{"formula": "amorphous Zn2SiO4 network", "case": "reaction Si-O + CH3OH → Si-OCH3 + H-O of one molecule with one Si-O bond, scission of one typical 1.66 Å bond, first shell of attacked Si: 4 O, of departing O: 2 Si + 1 Zn, O-centered angles involving this bond 120° and 121°", "xc": "transition-state theory on r²SCAN+rVV10", "remark": "not checked against measurements; a learned potential made the glass; other bonds change too; may be several orders of magnitude too high; the search is unsure in glasses with a metal; includes a lasting rearrangement of the glass; a higher saddle may lie on the way; no tunnelling or back reaction", "base-10 logarithm of the per-bond reaction rate in s⁻¹ under equilibrium with the gas phase (p = 1 bar, T = 25 °C)": -51.6}